Formula & Space group & Theory & Remark & Average distance from the Se site to its first coordination shell [angstrom] \\
\hline
HfGeSi2Se8 & P3m1 & r2SCAN & doubtful: the result may have an error that comes from the set-up or the analysis & 2.332 \\
WSe3 & P21/c & PBEsol & - & 2.670 \\
MgHg3Se4 & Pm & PBEsol & - & 2.629 \\
BiSbSe3 & C2/m & PBE+D3(BJ) & - & 2.893 \\
ordered Cd0.5Hg0.5Se & C2 & PBE & - & 2.757 \\
NiPSe3 & C2/m & rev-vdW-DF2 & - & 2.242 \\
Sb6C5Se5 & Cm & PBEsol & - & 2.719 \\
InGaSe3 & C2/m & r2SCAN & - & 2.618 \\
HfZrSe4 & Pc & PBEsol & - & 2.717 \\
LaLuSe3 & C2/m & r2SCAN & - & 3.192 \\
Mg2GeO2Se2 & Cm & PBEsol & - & 2.336 \\
ordered Zr0.5Ti0.5Se2 & P21/m & PBE & - & 2.656 \\
TaVSe5 & Pm & PBE & - & 2.536 \\
GaAlSe3 & Cm & PBEsol & - & 2.520 \\
ZrSe2 & P21/c & PBEsol & - & 2.727 \\
BaPSe3 & P21/c & PBEsol & - & 2.196 \\
YTaSe4 & C2/c & r2SCAN & - & 2.526 \\
Na2ZnSe2 & P21/c & PBE & - & 2.509 \\
TaNbSe5 & Pm & PBE & - & 2.676 \\
HfSe2 & P21/c & PBEsol & - & 2.710 \\
Li2CSe3 & C2/m & PBE & - & 1.869 \\
SrC2N2Se2 & C2/c & PBEsol & - & 1.780 \\
MoSe3 & P21/m & rVV10 & - & 2.435 \\
InGaAl2Se6 & Cm & PBE & - & 2.630 \\
BeCd2HgSe4 & Pm & PBE & - & 2.528 \\
Li2FeSe3 & Cm & PBEsol & - & 2.403 \\
SnPSe3 & C2/m & rev-vdW-DF2 & - & 2.225 \\